We ran optB88-vdW on rev-vdW-DF2 geometries on an ordered monolayer of the thiol C6H6S (R-SH → RS* + H*, R = phenyl, H* on a surface anion) on unpassivated (110) face of rutile-structured SnO2 (packing density 4.66 molecules/nm², 2 per supercell) (remark: this kind of calculation missed its lab check; sensitive to the slab's thickness; such changes were mostly too negative; may be far off, as the layer closes the slab's gap) and found that its change in work function on coating (the step in the vacuum level, with no band bending) is -2.30 eV.

When an ordered monolayer of the amine C6H7N (R-NH2 → RNH2*, R = phenyl) on bare CoSi2(111), ending in a Si-Co-Si trilayer (packing density 4.1 molecules/nm², 2 per supercell) is calculated with r²SCAN+rVV10 on rev-vdW-DF2 geometries (remark: this kind of calculation missed its lab check; such changes were mostly too negative; not every molecule is bonded to the surface), the change in work function on coating is -2.06 eV.